Relaxed structures from a DFT study of interstitial Ag at the 90° Shockley partial in Si (Fd-3m)

They can include metastable forms and reference structures, such as a clean host or a free molecule. Learned potentials proposed many of the starting structures, and made any amorphous part.

The defect in the dipole's cell (AgSi576, net moment 1 μB), relaxed in r2SCAN:
577
Lattice="18.8602 -18.9094 0.0129 21.0645 18.9094 -0.0214 0 0 15.3992" pbc="T T T"
Si 19.652 -16.148 0.027
Si 21.838 -15.347 0.025
Si 15.076 -12.993 0.018
Si 21.743 -12.99 0.017
Si 17.297 -12.2 0.02
Si 23.927 -12.161 0.014
Si 10.549 -9.862 0.018
Si 17.263 -9.836 0.015
Si 23.899 -9.819 0.009
Si 19.488 -9.052 0.013
Si 19.516 -6.692 0.012
Si 26.124 -6.699 -0.001
Si 8.261 -5.883 0.011
Si 15.069 -5.895 0.006
Si 21.743 -5.903 0.008
Si 28.337 -5.931 0.02
Si 28.379 -3.586 0.027
Si 8.187 -3.51 0.001
Si 15.166 -3.529 0.005
Si 21.845 -3.544 0.008
Si 3.685 -2.758 0.024
Si 17.438 -2.755 0.004
Si 24.078 -2.753 -0.001
Si 17.736 -0.406 0.013
Si 1.103 0.399 0.045
Si 19.972 0.399 -0.006
Si 20.259 2.748 0.005
Si 34.023 2.714 0.02
Si 7.344 2.791 0.004
Si 13.746 2.896 0.016
Si 29.331 3.434 0.039
Si 22.508 3.544 0.004
Si 15.955 3.607 0.006
Si 36.234 3.552 0.01
Si 29.364 5.832 0.019
Si 16.017 5.942 0.008
Si 22.619 5.902 0.003
Si 31.61 6.648 0.001
Si 18.228 6.712 0.002
Si 24.864 6.677 0.005
Si 24.894 9.044 0.003
Si 11.644 9.063 -0.01
Si 18.249 9.058 0.005
Si 13.849 9.827 0.023
Si 20.459 9.846 0
Si 27.129 9.828 0.014
Si 20.426 12.2 0.001
Si 27.105 12.203 0.002
Si 16.021 12.94 -0.01
Si 22.634 12.992 -0.002
Si 22.542 15.351 -0.001
Si 18.107 16.132 -0.007
Si 3.363 -0.398 0.09
Si 7.634 0.428 0.074
Si 13.825 12.16 0.054
Si 30.594 -2.855 0.15
Si 13.35 0.614 0.262
Si 31.137 -0.616 0.665
Si 11.137 0.618 1.256
Si 33.338 -0.606 1.669
Si 11.72 -3.424 1.807
Si 10.582 2.869 1.761
Si 16.331 -16.145 1.948
Si 18.531 -15.344 1.95
Si 18.427 -12.987 1.942
Si 25.028 -12.959 1.925
Si 13.899 -12.254 1.941
Si 20.633 -12.197 1.94
Si 13.893 -9.861 1.932
Si 20.598 -9.842 1.935
Si 27.187 -9.819 1.907
Si 16.132 -9.062 1.941
Si 29.405 -9.095 1.925
Si 9.431 -9.04 1.944
Si 22.805 -9.042 1.935
Si 29.398 -6.776 1.93
Si 16.165 -6.686 1.942
Si 22.831 -6.692 1.931
Si 9.436 -6.636 1.932
Si 18.411 -5.908 1.938
Si 25.046 -5.91 1.924
Si 11.687 -5.823 1.871
Si 25.133 -3.558 1.924
Si 18.513 -3.544 1.94
Si 33.746 -2.896 1.93
Si 20.763 -2.752 1.929
Si 14.056 -2.7 1.909
Si 21.039 -0.4 1.912
Si 27.602 -0.429 1.878
Si 23.31 0.391 1.862
Si 37.718 0.403 1.924
Si 23.619 2.74 1.916
Si 4.083 2.76 1.939
Si 16.967 2.757 1.936
Si 32.733 3.389 1.933
Si 19.193 3.548 1.932
Si 25.912 3.491 1.913
Si 6.233 3.608 1.909
Si 12.715 3.731 1.921
Si 32.722 5.804 1.922
Si 19.298 5.903 1.929
Si 25.989 5.867 1.92
Si 12.737 6.039 1.93
Si 14.952 6.741 1.934
Si 21.523 6.697 1.928
Si 8.345 6.768 1.863
Si 28.268 9.029 1.937
Si 14.954 9.068 1.944
Si 21.557 9.056 1.928
Si 17.154 9.849 1.93
Si 23.782 9.845 1.927
Si 17.117 12.192 1.93
Si 23.758 12.209 1.926
Si 19.31 12.988 1.925
Si 25.981 13.008 1.928
Si 19.213 15.338 1.919
Si 21.399 16.142 1.92
Si 21.089 18.501 1.933
Si 31.591 -6.012 2.018
Si 4.837 -3.536 1.953
Si 27.35 -2.787 1.953
Si 7.06 -2.706 1.959
Si 14.529 -0.372 2.009
Si 4.489 0.414 2.009
Si 16.745 0.403 1.96
Si 30.382 2.646 2.023
Si 28.251 6.63 1.957
Si 31.572 -3.688 2.083
Si 6.8 -0.339 2.112
Si 29.799 0.341 2.309
Si 11.236 -0.341 3.463
Si 34.255 0.34 3.682
Si 9.473 3.684 3.697
Si 26.088 -9.07 3.838
Si 12.776 -9.031 3.848
Si 26.089 -6.743 3.848
Si 12.792 -6.631 3.826
Si 21.842 -3.551 3.85
Si 24.067 -2.76 3.844
Si 10.66 -2.647 3.755
Si 24.287 -0.406 3.82
Si 36.568 -0.416 3.79
Si 26.506 0.37 3.772
Si 33.988 2.706 3.831
Si 13.687 2.784 3.828
Si 22.522 3.54 3.842
Si 36.213 3.533 3.84
Si 22.63 5.903 3.846
Si 9.453 6.008 3.764
Si 24.877 6.682 3.843
Si 24.912 9.058 3.846
Si 27.148 12.252 3.848
Si 22.621 12.984 3.849
Si 22.52 15.341 3.845
Si 18.107 16.146 3.842
Si 19.652 -16.147 3.874
Si 21.837 -15.343 3.874
Si 15.066 -13.01 3.861
Si 21.737 -12.992 3.865
Si 17.29 -12.214 3.864
Si 23.929 -12.195 3.859
Si 10.548 -9.869 3.864
Si 23.89 -9.852 3.856
Si 17.262 -9.849 3.861
Si 19.487 -9.061 3.859
Si 19.517 -6.702 3.857
Si 28.304 -6.042 3.851
Si 15.053 -5.869 3.865
Si 21.741 -5.906 3.855
Si 8.324 -5.802 3.865
Si 28.324 -3.735 3.858
Si 34.814 -3.608 3.884
Si 15.125 -3.492 3.87
Si 8.313 -3.388 3.856
Si 3.657 -2.767 3.868
Si 17.417 -2.742 3.866
Si 3.339 -0.407 3.875
Si 17.719 -0.393 3.92
Si 1.107 0.404 3.854
Si 13.432 0.427 3.901
Si 19.988 0.397 3.87
Si 20.271 2.748 3.853
Si 26.983 2.697 3.873
Si 7.301 2.893 3.859
Si 15.903 3.556 3.857
Si 29.357 5.823 3.912
Si 15.994 5.908 3.859
Si 31.608 6.637 3.854
Si 18.209 6.691 3.853
Si 11.645 6.774 3.851
Si 18.237 9.041 3.852
Si 11.639 9.093 3.857
Si 13.857 9.816 3.876
Si 20.446 9.838 3.853
Si 27.151 9.861 3.854
Si 13.84 12.138 3.907
Si 20.413 12.195 3.851
Si 16.017 12.958 3.864
Si 30.458 -2.872 4.015
Si 29.32 3.424 3.97
Si 7.711 0.603 4.126
Si 29.896 -0.621 4.511
Si 9.913 0.609 5.127
Si 27.686 -0.62 5.515
Si 10.45 2.853 5.63
Si 11.711 -3.434 5.74
Si 33.41 -0.426 5.713
Si 37.695 0.395 5.714
Si 8.359 6.747 5.714
Si 21.103 18.509 5.749
Si 16.301 -16.154 5.792
Si 18.511 -15.357 5.797
Si 18.415 -12.998 5.793
Si 25.025 -12.945 5.797
Si 13.942 -12.206 5.786
Si 20.624 -12.209 5.79
Si 20.586 -9.853 5.787
Si 13.915 -9.83 5.772
Si 27.193 -9.83 5.759
Si 22.794 -9.062 5.78
Si 29.399 -9.066 5.792
Si 9.43 -9.045 5.79
Si 16.15 -9.048 5.783
Si 16.178 -6.681 5.779
Si 22.811 -6.716 5.781
Si 29.393 -6.745 5.799
Si 9.435 -6.644 5.786
Si 31.598 -6.004 5.839
Si 18.421 -5.906 5.781
Si 25.021 -5.946 5.773
Si 11.682 -5.831 5.764
Si 4.822 -3.553 5.782
Si 25.078 -3.611 5.774
Si 18.526 -3.548 5.778
Si 27.287 -2.901 5.76
Si 20.775 -2.753 5.777
Si 33.697 -2.79 5.786
Si 7.03 -2.709 5.772
Si 14.017 -2.694 5.819
Si 21.054 -0.403 5.786
Si 4.326 0.408 5.824
Si 16.587 0.409 5.845
Si 23.289 0.403 5.764
Si 4.085 2.772 5.785
Si 16.956 2.751 5.784
Si 23.597 2.752 5.777
Si 19.19 3.54 5.776
Si 25.87 3.525 5.777
Si 32.857 3.513 5.786
Si 6.241 3.63 5.802
Si 12.662 3.586 5.755
Si 12.705 5.931 5.762
Si 19.297 5.899 5.776
Si 25.974 5.892 5.778
Si 32.785 5.885 5.775
Si 14.917 6.698 5.785
Si 21.525 6.687 5.772
Si 28.229 6.668 5.805
Si 14.937 9.038 5.799
Si 21.557 9.047 5.773
Si 28.259 9.052 5.786
Si 17.144 9.821 5.778
Si 23.783 9.833 5.772
Si 17.118 12.164 5.776
Si 23.753 12.198 5.769
Si 19.305 12.989 5.774
Si 25.974 12.992 5.771
Si 19.213 15.346 5.771
Si 21.403 16.146 5.771
Si 31.572 -3.683 5.886
Si 6.533 -0.374 5.885
Si 14.266 -0.333 5.947
Si 30.634 2.681 5.875
Si 31.22 0.371 6.143
Si 9.818 -0.372 7.311
Si 26.744 0.329 7.517
Si 10.41 -2.681 7.598
Si 24.431 -0.414 7.632
Si 34.508 0.389 7.603
Si 9.468 3.677 7.589
Si 9.444 5.999 7.642
Si 19.647 -16.149 7.72
Si 21.834 -15.348 7.721
Si 15.075 -12.992 7.718
Si 21.74 -12.992 7.715
Si 17.296 -12.201 7.719
Si 23.924 -12.164 7.713
Si 10.55 -9.86 7.717
Si 17.262 -9.836 7.714
Si 23.896 -9.823 7.708
Si 19.486 -9.054 7.712
Si 12.787 -9.05 7.699
Si 26.103 -9.044 7.684
Si 12.815 -6.665 7.676
Si 19.514 -6.694 7.711
Si 26.117 -6.706 7.698
Si 8.261 -5.883 7.711
Si 15.07 -5.895 7.706
Si 21.74 -5.905 7.707
Si 28.329 -5.942 7.719
Si 28.363 -3.601 7.721
Si 34.798 -3.621 7.693
Si 8.188 -3.51 7.7
Si 15.167 -3.529 7.704
Si 21.842 -3.547 7.706
Si 3.684 -2.758 7.721
Si 17.439 -2.755 7.704
Si 24.073 -2.758 7.696
Si 17.736 -0.406 7.712
Si 36.717 -0.409 7.673
Si 1.095 0.398 7.729
Si 19.973 0.399 7.692
Si 20.26 2.748 7.704
Si 27.017 2.687 7.662
Si 34.015 2.721 7.717
Si 7.344 2.791 7.703
Si 13.747 2.896 7.717
Si 29.323 3.442 7.719
Si 22.51 3.543 7.703
Si 15.956 3.607 7.707
Si 36.229 3.553 7.71
Si 29.365 5.839 7.715
Si 16.017 5.942 7.709
Si 22.619 5.901 7.703
Si 11.648 6.742 7.683
Si 18.228 6.712 7.702
Si 24.864 6.677 7.705
Si 31.611 6.652 7.696
Si 24.895 9.044 7.703
Si 11.643 9.064 7.69
Si 18.249 9.058 7.705
Si 13.848 9.829 7.724
Si 20.458 9.847 7.698
Si 27.13 9.828 7.714
Si 20.425 12.201 7.695
Si 27.105 12.203 7.702
Si 16.015 12.95 7.692
Si 22.633 12.993 7.696
Si 22.541 15.352 7.694
Si 18.1 16.136 7.695
Si 30.575 -2.87 7.839
Si 3.358 -0.399 7.782
Si 7.634 0.428 7.773
Si 13.823 12.163 7.756
Si 13.35 0.614 7.963
Si 31.087 -0.623 8.307
Si 11.138 0.618 8.956
Si 33.331 -0.594 9.357
Si 11.721 -3.424 9.507
Si 10.581 2.869 9.461
Si 16.335 -16.144 9.644
Si 18.534 -15.344 9.647
Si 18.426 -12.988 9.641
Si 25.026 -12.96 9.624
Si 13.908 -12.241 9.642
Si 20.632 -12.2 9.638
Si 13.899 -9.853 9.632
Si 20.594 -9.846 9.634
Si 27.186 -9.82 9.606
Si 16.137 -9.056 9.641
Si 29.404 -9.095 9.625
Si 9.432 -9.04 9.644
Si 22.801 -9.049 9.634
Si 29.395 -6.775 9.631
Si 16.168 -6.682 9.642
Si 22.821 -6.702 9.631
Si 9.437 -6.636 9.631
Si 18.412 -5.905 9.637
Si 25.034 -5.925 9.623
Si 11.688 -5.823 9.57
Si 25.111 -3.579 9.623
Si 18.515 -3.543 9.639
Si 33.73 -2.886 9.64
Si 20.763 -2.752 9.629
Si 27.323 -2.822 9.65
Si 14.057 -2.7 9.608
Si 27.507 -0.474 9.57
Si 21.04 -0.402 9.611
Si 23.307 0.389 9.56
Si 37.734 0.407 9.608
Si 23.62 2.737 9.615
Si 4.08 2.76 9.636
Si 16.969 2.757 9.636
Si 32.738 3.413 9.63
Si 19.195 3.547 9.632
Si 25.913 3.49 9.611
Si 6.231 3.608 9.607
Si 12.715 3.732 9.621
Si 32.732 5.829 9.62
Si 19.299 5.902 9.628
Si 25.991 5.866 9.619
Si 12.737 6.039 9.63
Si 14.951 6.742 9.634
Si 21.524 6.697 9.627
Si 8.344 6.768 9.562
Si 28.27 9.028 9.637
Si 14.954 9.069 9.644
Si 21.558 9.056 9.626
Si 17.153 9.85 9.629
Si 23.783 9.845 9.626
Si 17.118 12.193 9.626
Si 23.758 12.21 9.624
Si 19.313 12.982 9.62
Si 25.981 13.008 9.627
Si 19.22 15.33 9.609
Si 21.403 16.141 9.617
Si 21.099 18.501 9.624
Si 31.587 -6.007 9.718
Si 4.837 -3.535 9.65
Si 7.06 -2.706 9.658
Si 14.531 -0.372 9.709
Si 4.485 0.414 9.703
Si 16.747 0.403 9.66
Si 30.354 2.662 9.718
Si 28.252 6.628 9.657
Si 31.556 -3.68 9.782
Si 6.797 -0.339 9.809
Si 29.685 0.329 9.927
Ag 31.907 0.858 11.087
Si 11.236 -0.341 11.163
Si 34.399 0.344 11.415
Si 9.472 3.685 11.396
Si 26.087 -9.072 11.539
Si 12.777 -9.029 11.548
Si 26.085 -6.746 11.549
Si 12.793 -6.63 11.526
Si 24.062 -2.764 11.546
Si 10.66 -2.648 11.454
Si 24.273 -0.41 11.524
Si 36.678 -0.445 11.506
Si 26.482 0.373 11.479
Si 34.02 2.729 11.538
Si 13.688 2.784 11.527
Si 22.524 3.539 11.542
Si 36.247 3.551 11.544
Si 22.631 5.903 11.546
Si 9.452 6.009 11.464
Si 24.878 6.682 11.541
Si 18.238 9.04 11.549
Si 24.913 9.058 11.545
Si 20.416 12.193 11.549
Si 27.149 12.251 11.547
Si 22.623 12.984 11.547
Si 22.523 15.34 11.543
Si 18.131 16.118 11.543
Si 19.654 -16.146 11.573
Si 21.838 -15.343 11.573
Si 15.076 -12.995 11.563
Si 21.737 -12.993 11.565
Si 17.298 -12.207 11.565
Si 23.928 -12.196 11.559
Si 10.549 -9.868 11.564
Si 23.888 -9.854 11.556
Si 17.266 -9.844 11.561
Si 19.489 -9.059 11.559
Si 19.517 -6.701 11.557
Si 28.3 -6.044 11.553
Si 15.054 -5.868 11.565
Si 21.739 -5.907 11.555
Si 8.324 -5.803 11.565
Si 28.313 -3.738 11.562
Si 21.839 -3.553 11.551
Si 34.822 -3.605 11.579
Si 15.126 -3.492 11.57
Si 8.313 -3.389 11.556
Si 3.659 -2.767 11.567
Si 17.418 -2.742 11.566
Si 3.342 -0.406 11.574
Si 17.721 -0.393 11.62
Si 1.111 0.404 11.551
Si 13.432 0.427 11.601
Si 19.991 0.397 11.57
Si 20.273 2.748 11.553
Si 26.979 2.699 11.573
Si 7.299 2.893 11.558
Si 15.904 3.556 11.556
Si 29.359 5.821 11.612
Si 15.995 5.908 11.558
Si 31.612 6.639 11.557
Si 18.21 6.69 11.551
Si 11.644 6.775 11.551
Si 11.639 9.095 11.557
Si 13.857 9.821 11.576
Si 20.448 9.837 11.551
Si 27.152 9.859 11.554
Si 13.84 12.145 11.606
Si 16.021 12.96 11.56
Si 30.446 -2.873 11.718
Si 29.309 3.425 11.678
Si 7.708 0.603 11.825
Si 29.859 -0.629 12.219
Si 9.911 0.608 12.825
Si 27.652 -0.617 13.228
Si 10.449 2.853 13.328
Si 11.711 -3.434 13.44
Si 33.455 -0.43 13.428
Si 37.738 0.401 13.435
Si 8.359 6.749 13.415
Si 16.317 -16.152 13.497
Si 18.522 -15.354 13.5
Si 18.419 -12.996 13.494
Si 25.026 -12.944 13.497
Si 13.945 -12.202 13.488
Si 20.626 -12.207 13.492
Si 20.587 -9.853 13.488
Si 13.916 -9.828 13.472
Si 27.194 -9.828 13.459
Si 22.794 -9.062 13.48
Si 29.4 -9.063 13.493
Si 9.43 -9.045 13.49
Si 16.151 -9.046 13.483
Si 16.179 -6.68 13.479
Si 22.81 -6.717 13.481
Si 29.395 -6.741 13.5
Si 9.435 -6.645 13.487
Si 31.6 -5.996 13.539
Si 18.422 -5.906 13.481
Si 25.02 -5.948 13.474
Si 11.682 -5.831 13.464
Si 4.822 -3.553 13.483
Si 25.075 -3.614 13.476
Si 18.527 -3.548 13.479
Si 27.284 -2.901 13.468
Si 20.774 -2.753 13.478
Si 33.71 -2.796 13.483
Si 7.03 -2.709 13.472
Si 14.017 -2.694 13.518
Si 21.054 -0.404 13.489
Si 4.324 0.408 13.526
Si 16.588 0.409 13.544
Si 23.288 0.403 13.471
Si 4.084 2.772 13.486
Si 16.956 2.751 13.483
Si 23.597 2.751 13.478
Si 19.191 3.54 13.474
Si 25.869 3.526 13.477
Si 32.87 3.518 13.49
Si 6.241 3.63 13.502
Si 12.661 3.586 13.454
Si 12.705 5.931 13.461
Si 19.297 5.899 13.475
Si 25.974 5.892 13.477
Si 32.789 5.89 13.479
Si 14.917 6.698 13.483
Si 21.525 6.688 13.472
Si 28.23 6.664 13.507
Si 14.937 9.038 13.497
Si 21.557 9.048 13.473
Si 28.26 9.05 13.486
Si 17.145 9.818 13.475
Si 23.783 9.832 13.472
Si 17.121 12.16 13.472
Si 23.753 12.197 13.469
Si 19.31 12.979 13.476
Si 25.974 12.992 13.471
Si 19.226 15.333 13.477
Si 21.412 16.144 13.473
Si 21.132 18.509 13.46
Si 31.577 -3.671 13.588
Si 6.532 -0.374 13.585
Si 14.266 -0.333 13.646
Si 30.643 2.676 13.579
Si 31.228 0.36 13.861
Si 9.817 -0.372 15.01
Si 26.755 0.336 15.241
Si 10.41 -2.681 15.297
Si 24.438 -0.41 15.337
Si 34.528 0.38 15.324
Si 9.468 3.677 15.288
Si 9.444 5.999 15.341
Si 12.785 -9.051 15.399
Si 26.106 -9.038 15.385
Si 12.814 -6.666 15.376
Si 34.809 -3.635 15.387
Si 36.735 -0.412 15.374
Si 27.021 2.694 15.363
Si 11.648 6.741 15.382
